Compound	Symmetry	Functional	Formation energy from the elements [eV/atom]
Pt3Ag5	Cmmm	PBEsol	0.0